Within HSEsol, a (111)-oriented surface of cubic Cs2SnCl6 (cesium tin(IV) chloride) [Fm-3m, #225] (slab thickness = 11.5 Å) is found to have a VBM depth below vacuum of 7.80 eV.
Within r²SCAN, HfTi2VO8 [Cm] is found to have a mass density of 5.033 g cm⁻³, a mean distance to the closest neighbouring atom of 1.863 Å, an a of 12.42 Å, a b lattice parameter of 3.801 Å, a c-axis lattice parameter of 6.623 Å and a lattice angle β of the conventional cell of 107.0 °.